Relaxed structures from a DFT study of CoCp(CO)2 adsorbed on Co/Si-terminated CoSi(100) precovered with 5.1 I per nm²

They can include metastable forms and reference structures, such as a clean host or a free molecule. Learned potentials proposed many of the starting structures, and made any amorphous part.

A slab (C7Co65H5I8O2Si64), relaxed in rev-vdW-DF2 with the first 64 atoms held:
151
Lattice="12.4992 0 0 0 12.4992 0 0 0 27.5" pbc="T T F"
Co 0 2.219 6
Co 6.25 2.219 6
Co 3.125 5.344 6
Co 9.374 5.344 6
Co 0 8.469 6
Co 6.25 8.469 6
Co 3.125 11.594 6
Co 9.374 11.594 6
Si 0.983 0 6.055
Si 7.232 0 6.055
Si 4.107 3.125 6.055
Si 10.357 3.125 6.055
Si 0.983 6.25 6.055
Si 7.232 6.25 6.055
Si 4.107 9.374 6.055
Si 10.357 9.374 6.055
Si 4.687 0.58 6.874
Si 10.937 0.58 6.874
Co 2.468 1.562 6.929
Co 8.718 1.562 6.929
Si 1.562 3.704 6.874
Si 7.812 3.704 6.874
Co 5.593 4.687 6.929
Co 11.842 4.687 6.929
Si 4.687 6.829 6.874
Si 10.937 6.829 6.874
Co 2.468 7.812 6.929
Co 8.718 7.812 6.929
Si 1.562 9.954 6.874
Si 7.812 9.954 6.874
Co 5.593 10.937 6.929
Co 11.842 10.937 6.929
Co 4.687 2.468 8.21
Co 10.937 2.468 8.21
Co 1.562 5.593 8.21
Co 7.812 5.593 8.21
Co 4.687 8.718 8.21
Co 10.937 8.718 8.21
Co 1.562 11.842 8.21
Co 7.812 11.842 8.21
Si 0.58 1.562 8.264
Si 6.829 1.562 8.264
Si 3.704 4.687 8.264
Si 9.954 4.687 8.264
Si 0.58 7.812 8.264
Si 6.829 7.812 8.264
Si 3.704 10.937 8.264
Si 9.954 10.937 8.264
Co 5.344 0 9.138
Co 11.594 0 9.138
Si 3.125 0.983 9.084
Si 9.374 0.983 9.084
Co 2.219 3.125 9.138
Co 8.469 3.125 9.138
Si 0 4.107 9.084
Si 6.25 4.107 9.084
Co 5.344 6.25 9.138
Co 11.594 6.25 9.138
Si 3.125 7.232 9.084
Si 9.374 7.232 9.084
Co 2.219 9.374 9.138
Co 8.469 9.374 9.138
Si 0 10.357 9.084
Si 6.25 10.357 9.084
Co 0.008 2.195 10.441
Co 6.269 2.215 10.411
Co 3.149 5.341 10.409
Co 9.395 5.332 10.422
Co 0.017 8.48 10.418
Co 6.26 8.483 10.426
Co 3.136 11.586 10.421
Co 9.39 11.599 10.431
Si 4.121 3.128 10.456
Si 10.372 3.111 10.499
Si 0.99 6.246 10.459
Si 7.242 6.258 10.463
Si 4.115 9.379 10.5
Si 10.357 9.386 10.489
Si 0.985 12.479 10.499
Si 7.231 12.491 10.486
Si 4.7 0.559 11.304
Si 10.944 0.577 11.347
Co 2.495 1.552 11.309
Co 8.742 1.563 11.316
Si 1.587 3.682 11.294
Si 7.826 3.695 11.3
Co 5.604 4.688 11.301
Co 11.863 4.656 11.33
Si 4.707 6.816 11.31
Si 10.949 6.796 11.309
Co 2.484 7.773 11.316
Co 8.721 7.79 11.319
Si 1.593 9.925 11.311
Si 7.803 9.928 11.343
Co 5.576 10.938 11.409
Co 11.83 10.95 11.413
Co 4.726 2.479 12.549
Co 1.613 5.596 12.546
Co 7.839 5.613 12.561
Co 4.711 8.709 12.61
Co 10.956 8.7 12.567
Co 1.59 11.828 12.624
Co 7.809 11.847 12.591
Co 11.003 2.482 12.68
Si 0.644 1.479 12.775
Si 6.839 1.545 12.755
Si 3.713 4.638 12.777
Si 9.934 4.645 12.79
Si 0.547 7.731 12.769
Si 6.803 7.781 12.809
Si 3.702 10.868 12.848
Si 9.922 10.89 12.823
Si 3.184 0.916 13.447
Si 9.353 0.906 13.442
Si 6.323 4.034 13.424
Co 2.203 9.224 13.444
Co 2.249 3.007 13.497
Co 8.421 3.037 13.525
Si 0.164 4.052 13.474
Co 5.343 6.098 13.523
Co 11.574 6.081 13.505
Si 3.22 7.117 13.491
Si 9.457 7.146 13.492
Co 8.44 9.263 13.474
Si 0.12 10.203 13.493
Co 5.336 0.033 13.577
Co 11.529 12.492 13.648
Si 6.33 10.343 13.671
C 5.573 0.792 15.214
I 11.601 1.826 15.457
H 3.142 10.723 15.622
I 2.101 7.956 15.773
Co 5.899 11.429 15.824
O 5.618 1.767 15.877
I 8.644 8.218 15.852
I 11.779 10.756 15.858
I 2.552 3.197 15.979
I 8.455 3.515 15.961
I 11.645 5.658 15.966
I 5.414 5.799 15.986
H 4.97 8.737 16.022
C 7.583 11.805 16.015
C 3.983 10.752 16.31
O 8.662 12.087 16.315
C 4.945 9.708 16.51
H 3.749 0.28 17.241
C 4.289 11.835 17.191
C 5.877 10.181 17.47
H 6.749 9.641 17.829
C 5.468 11.505 17.89
H 5.997 12.14 18.598

A slab (C7Co65H5I8O2Si64), relaxed in rev-vdW-DF2 with the first 64 atoms held:
151
Lattice="12.4992 0 0 0 12.4992 0 0 0 27.5" pbc="T T F"
Co 0 2.219 6
Co 6.25 2.219 6
Co 3.125 5.344 6
Co 9.374 5.344 6
Co 0 8.469 6
Co 6.25 8.469 6
Co 3.125 11.594 6
Co 9.374 11.594 6
Si 0.983 0 6.055
Si 7.232 0 6.055
Si 4.107 3.125 6.055
Si 10.357 3.125 6.055
Si 0.983 6.25 6.055
Si 7.232 6.25 6.055
Si 4.107 9.374 6.055
Si 10.357 9.374 6.055
Si 4.687 0.58 6.874
Si 10.937 0.58 6.874
Co 2.468 1.562 6.929
Co 8.718 1.562 6.929
Si 1.562 3.704 6.874
Si 7.812 3.704 6.874
Co 5.593 4.687 6.929
Co 11.842 4.687 6.929
Si 4.687 6.829 6.874
Si 10.937 6.829 6.874
Co 2.468 7.812 6.929
Co 8.718 7.812 6.929
Si 1.562 9.954 6.874
Si 7.812 9.954 6.874
Co 5.593 10.937 6.929
Co 11.842 10.937 6.929
Co 4.687 2.468 8.21
Co 10.937 2.468 8.21
Co 1.562 5.593 8.21
Co 7.812 5.593 8.21
Co 4.687 8.718 8.21
Co 10.937 8.718 8.21
Co 1.562 11.842 8.21
Co 7.812 11.842 8.21
Si 0.58 1.562 8.264
Si 6.829 1.562 8.264
Si 3.704 4.687 8.264
Si 9.954 4.687 8.264
Si 0.58 7.812 8.264
Si 6.829 7.812 8.264
Si 3.704 10.937 8.264
Si 9.954 10.937 8.264
Co 5.344 0 9.138
Co 11.594 0 9.138
Si 3.125 0.983 9.084
Si 9.374 0.983 9.084
Co 2.219 3.125 9.138
Co 8.469 3.125 9.138
Si 0 4.107 9.084
Si 6.25 4.107 9.084
Co 5.344 6.25 9.138
Co 11.594 6.25 9.138
Si 3.125 7.232 9.084
Si 9.374 7.232 9.084
Co 2.219 9.374 9.138
Co 8.469 9.374 9.138
Si 0 10.357 9.084
Si 6.25 10.357 9.084
Co 0.016 2.22 10.416
Co 6.266 2.219 10.417
Co 3.141 5.344 10.416
Co 9.39 5.343 10.417
Co 0.016 8.468 10.416
Co 6.265 8.469 10.417
Co 3.14 11.592 10.417
Co 9.39 11.593 10.417
Si 4.113 3.117 10.484
Si 10.362 3.117 10.485
Si 0.987 6.242 10.485
Si 7.237 6.242 10.485
Si 4.113 9.367 10.485
Si 10.361 9.366 10.485
Si 0.988 12.491 10.485
Si 7.237 12.491 10.485
Si 4.701 0.555 11.322
Si 10.949 0.555 11.319
Co 2.486 1.534 11.329
Co 8.735 1.534 11.332
Si 1.576 3.68 11.321
Si 7.825 3.679 11.323
Co 5.61 4.659 11.332
Co 11.86 4.658 11.332
Si 4.701 6.805 11.322
Si 10.949 6.804 11.322
Co 2.484 7.784 11.331
Co 8.734 7.783 11.332
Si 1.576 9.93 11.323
Si 7.825 9.93 11.323
Co 5.61 10.909 11.332
Co 11.859 10.909 11.329
Co 4.728 2.488 12.586
Co 10.975 2.484 12.586
Co 1.6 5.612 12.586
Co 7.85 5.612 12.588
Co 4.725 8.738 12.587
Co 10.974 8.737 12.586
Co 1.6 11.862 12.588
Co 7.851 11.862 12.588
Si 0.568 1.519 12.788
Si 6.816 1.515 12.793
Si 3.692 4.641 12.791
Si 9.94 4.64 12.79
Si 0.565 7.765 12.792
Si 6.817 7.766 12.792
Si 3.691 10.889 12.794
Si 9.942 10.893 12.796
Si 3.243 0.919 13.531
Si 9.493 0.917 13.541
Co 2.209 3.017 13.463
Co 8.456 3.017 13.469
Si 0.118 4.04 13.538
Si 6.368 4.043 13.539
Co 5.331 6.143 13.468
Co 11.58 6.143 13.467
Si 3.242 7.165 13.528
Si 9.492 7.168 13.54
Co 2.205 9.265 13.47
Co 8.456 9.269 13.467
Si 0.113 10.29 13.528
Si 6.367 10.293 13.536
Co 5.33 12.391 13.471
Co 11.583 12.398 13.468
I 2.483 2.138 15.881
I 8.751 2.109 15.877
I 5.618 5.241 15.876
I 11.858 5.213 15.869
I 2.488 8.36 15.884
I 8.756 8.372 15.878
I 5.619 11.505 15.886
I 11.858 11.501 15.869
H 2.378 11.477 17.385
C 2.125 11.491 18.442
O 11.938 2.363 18.519
C 12.29 1.298 18.801
H 1.121 9.522 18.765
H 2.8 1.032 19.089
C 1.468 10.471 19.167
C 2.341 0.081 19.348
Co 0.311 12.209 19.26
C 11.192 11.602 19.396
O 10.113 11.2 19.512
C 1.325 10.908 20.541
C 1.888 12.199 20.658
H 0.851 10.339 21.336
H 1.933 0.309 21.555

A slab (C7Co65H5I8O2Si64), relaxed in rev-vdW-DF2 with the first 64 atoms held:
151
Lattice="12.4992 0 0 0 12.4992 0 0 0 27.5" pbc="T T F"
Co 0 2.219 6
Co 6.25 2.219 6
Co 3.125 5.344 6
Co 9.374 5.344 6
Co 0 8.469 6
Co 6.25 8.469 6
Co 3.125 11.594 6
Co 9.374 11.594 6
Si 0.983 0 6.055
Si 7.232 0 6.055
Si 4.107 3.125 6.055
Si 10.357 3.125 6.055
Si 0.983 6.25 6.055
Si 7.232 6.25 6.055
Si 4.107 9.374 6.055
Si 10.357 9.374 6.055
Si 4.687 0.58 6.874
Si 10.937 0.58 6.874
Co 2.468 1.562 6.929
Co 8.718 1.562 6.929
Si 1.562 3.704 6.874
Si 7.812 3.704 6.874
Co 5.593 4.687 6.929
Co 11.842 4.687 6.929
Si 4.687 6.829 6.874
Si 10.937 6.829 6.874
Co 2.468 7.812 6.929
Co 8.718 7.812 6.929
Si 1.562 9.954 6.874
Si 7.812 9.954 6.874
Co 5.593 10.937 6.929
Co 11.842 10.937 6.929
Co 4.687 2.468 8.21
Co 10.937 2.468 8.21
Co 1.562 5.593 8.21
Co 7.812 5.593 8.21
Co 4.687 8.718 8.21
Co 10.937 8.718 8.21
Co 1.562 11.842 8.21
Co 7.812 11.842 8.21
Si 0.58 1.562 8.264
Si 6.829 1.562 8.264
Si 3.704 4.687 8.264
Si 9.954 4.687 8.264
Si 0.58 7.812 8.264
Si 6.829 7.812 8.264
Si 3.704 10.937 8.264
Si 9.954 10.937 8.264
Co 5.344 0 9.138
Co 11.594 0 9.138
Si 3.125 0.983 9.084
Si 9.374 0.983 9.084
Co 2.219 3.125 9.138
Co 8.469 3.125 9.138
Si 0 4.107 9.084
Si 6.25 4.107 9.084
Co 5.344 6.25 9.138
Co 11.594 6.25 9.138
Si 3.125 7.232 9.084
Si 9.374 7.232 9.084
Co 2.219 9.374 9.138
Co 8.469 9.374 9.138
Si 0 10.357 9.084
Si 6.25 10.357 9.084
Co 0.023 2.207 10.419
Co 6.269 2.21 10.413
Co 3.151 5.34 10.408
Co 9.396 5.342 10.411
Co 0.012 8.491 10.421
Co 6.259 8.49 10.423
Co 3.131 11.586 10.433
Co 9.394 11.595 10.426
Si 4.119 3.118 10.467
Si 10.373 3.122 10.459
Si 0.99 6.249 10.466
Si 7.238 6.251 10.466
Si 4.107 9.382 10.505
Si 10.356 9.388 10.5
Si 0.983 12.467 10.516
Si 7.235 12.483 10.494
Si 4.703 0.556 11.313
Si 10.956 0.563 11.314
Co 2.489 1.537 11.321
Co 8.731 1.56 11.308
Si 1.581 3.678 11.301
Si 7.829 3.684 11.302
Co 5.615 4.656 11.31
Co 11.86 4.664 11.303
Si 4.716 6.808 11.302
Si 10.95 6.812 11.302
Co 2.481 7.77 11.332
Co 8.714 7.783 11.322
Si 1.567 9.922 11.359
Si 7.814 9.931 11.352
Co 5.587 10.94 11.413
Co 11.85 10.928 11.407
Co 1.597 5.582 12.542
Co 4.738 2.467 12.565
Co 10.984 2.505 12.56
Co 7.846 5.591 12.552
Co 4.715 8.718 12.602
Co 10.952 8.715 12.58
Co 7.847 11.855 12.606
Co 1.586 11.83 12.665
Si 0.599 1.537 12.785
Si 6.855 1.539 12.783
Si 3.7 4.63 12.775
Si 9.944 4.647 12.765
Si 0.542 7.782 12.776
Si 6.805 7.781 12.797
Si 3.699 10.863 12.854
Si 9.966 10.875 12.877
Si 9.458 0.915 13.414
Co 5.365 6.103 13.443
Co 11.576 6.122 13.445
Si 3.195 0.91 13.467
Co 2.236 2.994 13.486
Co 8.488 2.998 13.527
Si 0.113 4.039 13.497
Si 6.357 4.024 13.488
Si 3.265 7.093 13.479
Si 9.477 7.136 13.494
Co 2.208 9.224 13.474
Co 8.442 9.259 13.476
Co 11.58 12.488 13.526
Co 5.35 0.015 13.594
Si 0.082 10.281 13.722
Si 6.341 10.328 13.658
C 5.609 0.726 15.25
H 3.171 10.565 15.629
I 11.814 0.92 15.832
I 11.776 5.313 15.841
I 2.256 7.712 15.753
I 8.526 8.029 15.818
Co 5.919 11.346 15.817
O 5.677 1.684 15.935
I 5.49 5.34 15.867
I 2.454 2.829 15.963
I 8.743 3.152 15.966
H 5.062 8.635 16.019
C 7.625 11.65 15.99
I 11.868 9.775 16.164
C 4.019 10.619 16.31
O 8.724 11.837 16.28
C 5.009 9.603 16.51
H 3.734 0.144 17.231
C 4.299 11.714 17.185
C 5.931 10.107 17.466
H 6.819 9.594 17.828
C 5.487 11.42 17.884
H 6.001 12.07 18.588

A slab (C7Co65H5I8O2Si64), relaxed in rev-vdW-DF2 with the first 64 atoms held:
151
Lattice="12.4992 0 0 0 12.4992 0 0 0 27.5" pbc="T T F"
Co 0 2.219 6
Co 6.25 2.219 6
Co 3.125 5.344 6
Co 9.374 5.344 6
Co 0 8.469 6
Co 6.25 8.469 6
Co 3.125 11.594 6
Co 9.374 11.594 6
Si 0.983 0 6.055
Si 7.232 0 6.055
Si 4.107 3.125 6.055
Si 10.357 3.125 6.055
Si 0.983 6.25 6.055
Si 7.232 6.25 6.055
Si 4.107 9.374 6.055
Si 10.357 9.374 6.055
Si 4.687 0.58 6.874
Si 10.937 0.58 6.874
Co 2.468 1.562 6.929
Co 8.718 1.562 6.929
Si 1.562 3.704 6.874
Si 7.812 3.704 6.874
Co 5.593 4.687 6.929
Co 11.842 4.687 6.929
Si 4.687 6.829 6.874
Si 10.937 6.829 6.874
Co 2.468 7.812 6.929
Co 8.718 7.812 6.929
Si 1.562 9.954 6.874
Si 7.812 9.954 6.874
Co 5.593 10.937 6.929
Co 11.842 10.937 6.929
Co 4.687 2.468 8.21
Co 10.937 2.468 8.21
Co 1.562 5.593 8.21
Co 7.812 5.593 8.21
Co 4.687 8.718 8.21
Co 10.937 8.718 8.21
Co 1.562 11.842 8.21
Co 7.812 11.842 8.21
Si 0.58 1.562 8.264
Si 6.829 1.562 8.264
Si 3.704 4.687 8.264
Si 9.954 4.687 8.264
Si 0.58 7.812 8.264
Si 6.829 7.812 8.264
Si 3.704 10.937 8.264
Si 9.954 10.937 8.264
Co 5.344 0 9.138
Co 11.594 0 9.138
Si 3.125 0.983 9.084
Si 9.374 0.983 9.084
Co 2.219 3.125 9.138
Co 8.469 3.125 9.138
Si 0 4.107 9.084
Si 6.25 4.107 9.084
Co 5.344 6.25 9.138
Co 11.594 6.25 9.138
Si 3.125 7.232 9.084
Si 9.374 7.232 9.084
Co 2.219 9.374 9.138
Co 8.469 9.374 9.138
Si 0 10.357 9.084
Si 6.25 10.357 9.084
Co 0.015 2.219 10.417
Co 6.265 2.219 10.417
Co 3.14 5.343 10.417
Co 9.39 5.344 10.417
Co 0.016 8.469 10.417
Co 6.266 8.468 10.416
Co 3.14 11.593 10.417
Co 9.389 11.593 10.417
Si 4.112 3.117 10.485
Si 10.362 3.118 10.484
Si 0.987 6.242 10.485
Si 7.237 6.242 10.485
Si 4.112 9.366 10.485
Si 10.362 9.367 10.485
Si 0.987 12.491 10.485
Si 7.237 12.492 10.485
Si 4.699 0.555 11.321
Si 10.95 0.555 11.322
Co 2.485 1.535 11.331
Co 8.735 1.535 11.33
Si 1.575 3.68 11.322
Si 7.825 3.68 11.322
Co 5.61 4.658 11.332
Co 11.859 4.66 11.331
Si 4.7 6.803 11.322
Si 10.949 6.805 11.323
Co 2.484 7.782 11.331
Co 8.734 7.783 11.331
Si 1.576 9.929 11.323
Si 7.825 9.93 11.321
Co 5.608 10.909 11.331
Co 11.86 10.908 11.333
Co 4.725 2.485 12.589
Co 10.975 2.489 12.587
Co 1.6 5.611 12.587
Co 7.851 5.613 12.588
Co 4.725 8.734 12.584
Co 10.975 8.737 12.587
Co 1.599 11.862 12.588
Co 7.848 11.864 12.587
Si 0.565 1.515 12.79
Si 6.818 1.519 12.79
Si 3.69 4.639 12.792
Si 9.941 4.642 12.793
Si 0.567 7.767 12.793
Si 6.815 7.765 12.793
Si 3.692 10.892 12.795
Si 9.939 10.89 12.789
Si 3.239 0.918 13.535
Si 9.491 0.917 13.531
Co 2.205 3.015 13.468
Co 8.456 3.017 13.468
Si 0.116 4.043 13.536
Si 6.368 4.042 13.537
Co 5.331 6.14 13.468
Co 11.58 6.144 13.468
Si 3.242 7.166 13.538
Si 9.492 7.17 13.54
Co 2.209 9.267 13.466
Co 8.457 9.267 13.465
Si 0.119 10.291 13.542
Si 6.364 10.288 13.526
Co 5.329 12.402 13.472
Co 11.578 12.393 13.467
I 2.458 2.147 15.887
I 8.743 2.128 15.886
I 5.615 5.24 15.884
I 11.868 5.239 15.875
I 2.506 8.371 15.877
I 8.735 8.377 15.877
I 5.621 11.462 15.866
I 11.854 11.468 15.871
H 5.526 1.96 17.421
C 5.5 1.678 18.471
O 8.904 11.577 18.537
H 3.539 0.629 18.685
C 7.828 11.892 18.82
C 4.463 0.985 19.134
H 7.499 2.374 19.222
Co 6.221 12.358 19.273
C 6.548 1.891 19.43
C 5.656 10.721 19.373
O 5.282 9.631 19.459
C 4.847 0.812 20.521
C 6.12 1.397 20.709
H 4.255 0.305 21.279
H 6.689 1.43 21.633

A slab (C7Co65H5I8O2Si64), relaxed in rev-vdW-DF2 with the first 64 atoms held:
151
Lattice="12.4992 0 0 0 12.4992 0 0 0 27.5" pbc="T T F"
Co 0 2.219 6
Co 6.25 2.219 6
Co 3.125 5.344 6
Co 9.374 5.344 6
Co 0 8.469 6
Co 6.25 8.469 6
Co 3.125 11.594 6
Co 9.374 11.594 6
Si 0.983 0 6.055
Si 7.232 0 6.055
Si 4.107 3.125 6.055
Si 10.357 3.125 6.055
Si 0.983 6.25 6.055
Si 7.232 6.25 6.055
Si 4.107 9.374 6.055
Si 10.357 9.374 6.055
Si 4.687 0.58 6.874
Si 10.937 0.58 6.874
Co 2.468 1.562 6.929
Co 8.718 1.562 6.929
Si 1.562 3.704 6.874
Si 7.812 3.704 6.874
Co 5.593 4.687 6.929
Co 11.842 4.687 6.929
Si 4.687 6.829 6.874
Si 10.937 6.829 6.874
Co 2.468 7.812 6.929
Co 8.718 7.812 6.929
Si 1.562 9.954 6.874
Si 7.812 9.954 6.874
Co 5.593 10.937 6.929
Co 11.842 10.937 6.929
Co 4.687 2.468 8.21
Co 10.937 2.468 8.21
Co 1.562 5.593 8.21
Co 7.812 5.593 8.21
Co 4.687 8.718 8.21
Co 10.937 8.718 8.21
Co 1.562 11.842 8.21
Co 7.812 11.842 8.21
Si 0.58 1.562 8.264
Si 6.829 1.562 8.264
Si 3.704 4.687 8.264
Si 9.954 4.687 8.264
Si 0.58 7.812 8.264
Si 6.829 7.812 8.264
Si 3.704 10.937 8.264
Si 9.954 10.937 8.264
Co 5.344 0 9.138
Co 11.594 0 9.138
Si 3.125 0.983 9.084
Si 9.374 0.983 9.084
Co 2.219 3.125 9.138
Co 8.469 3.125 9.138
Si 0 4.107 9.084
Si 6.25 4.107 9.084
Co 5.344 6.25 9.138
Co 11.594 6.25 9.138
Si 3.125 7.232 9.084
Si 9.374 7.232 9.084
Co 2.219 9.374 9.138
Co 8.469 9.374 9.138
Si 0 10.357 9.084
Si 6.25 10.357 9.084
Co 0.015 2.22 10.414
Co 6.263 2.22 10.422
Co 3.139 5.345 10.423
Co 9.389 5.345 10.413
Co 0.015 8.469 10.422
Co 6.264 8.47 10.414
Co 3.139 11.594 10.414
Co 9.389 11.594 10.421
Si 4.113 3.12 10.484
Si 10.361 3.117 10.486
Si 0.989 6.243 10.484
Si 7.236 6.243 10.486
Si 4.111 9.366 10.487
Si 10.363 9.368 10.483
Si 0.987 12.491 10.487
Si 7.238 12.493 10.482
Si 4.693 0.551 11.325
Si 10.951 0.555 11.322
Co 2.476 1.542 11.32
Co 8.741 1.531 11.335
Si 1.569 3.674 11.328
Si 7.825 3.681 11.32
Co 5.615 4.659 11.334
Co 11.85 4.666 11.319
Si 4.701 6.806 11.323
Si 10.943 6.799 11.328
Co 2.491 7.781 11.337
Co 8.726 7.792 11.32
Si 1.577 9.929 11.324
Si 7.818 9.924 11.326
Co 5.6 10.916 11.319
Co 11.866 10.905 11.335
Co 4.724 2.468 12.587
Co 10.98 2.486 12.597
Co 1.6 5.59 12.586
Co 7.858 5.613 12.596
Co 4.733 8.736 12.599
Co 10.974 8.715 12.586
Co 7.85 11.839 12.581
Co 1.607 11.86 12.599
Si 0.573 1.512 12.803
Si 6.831 1.502 12.795
Si 3.705 4.627 12.806
Si 9.949 4.638 12.803
Si 0.58 7.751 12.802
Si 6.825 7.764 12.805
Si 3.7 10.886 12.806
Si 9.955 10.877 12.798
Si 3.226 0.908 13.532
Si 9.484 0.907 13.542
Co 2.232 2.981 13.492
Co 8.45 3.025 13.455
Si 0.096 4.034 13.532
Si 6.359 4.037 13.536
Co 5.332 6.145 13.459
Co 11.609 6.108 13.487
Si 3.237 7.158 13.543
Si 9.474 7.161 13.542
Co 8.485 9.235 13.486
Co 2.204 9.27 13.461
Si 0.109 10.284 13.544
Si 6.35 10.285 13.539
Co 5.359 12.361 13.481
Co 11.579 12.395 13.457
I 4.596 0.22 15.884
I 8.724 2.06 15.851
I 1.379 3.311 15.884
I 5.671 5.271 15.878
I 10.761 6.434 15.876
I 2.496 8.345 15.873
I 7.666 9.604 15.875
I 11.862 11.471 15.869
H 3.954 3.059 17.687
C 4.213 2.962 18.737
O 7.459 12.454 18.925
C 6.924 0.96 19.136
O 8.504 4.051 19.133
H 3.853 0.793 19.166
C 7.55 3.406 19.258
H 4.931 5.013 19.279
C 4.169 1.772 19.518
Co 6.12 2.455 19.466
C 4.734 3.986 19.577
C 4.592 2.08 20.866
C 4.941 3.444 20.902
H 4.658 1.373 21.687
H 5.329 3.99 21.757
